Calculated properties

At the PBEsol, with HSE06's band energies level, chalcopyrite BeSnAs2 in I-42d shows a μ(m*<sub>DOS</sub>/m<sub>0</sub>)^(3/2) for electrons of 190 cm² V⁻¹ s⁻¹ and a μ<sub>n</sub> (∥ c) of 82 cm² V⁻¹ s⁻¹.
According to PBEsol, with HSE06's band energies, ordered AlSb<sub>0.5</sub>As<sub>0.5</sub> in P-4m2 has a μ(m*<sub>DOS</sub>/m<sub>0</sub>)^(3/2) for electrons of 150 cm² V⁻¹ s⁻¹ and an electron mobility μ<sub>n</sub> parallel to c (tetragonal, trigonal or hexagonal symmetry) of 1600 cm² V⁻¹ s⁻¹.